Computed values

r2SCAN+U gives MgNiO3 in R-3, #148 a formation energy per atom of -1.66 eV per atom.

DFT (PBEsol) gives B5Fe4Li2 in Fmmm, #69 a formation energy per atom of -0.12 eV per atom.

r2SCAN+U gives Mo2O11P2 in Cm, #8 a formation energy per atom of -2.12 eV per atom.

r2SCAN meta-GGA gives Ge4Ni3Zn3 in Im-3m, #229 a formation energy per atom of -0.12 eV per atom.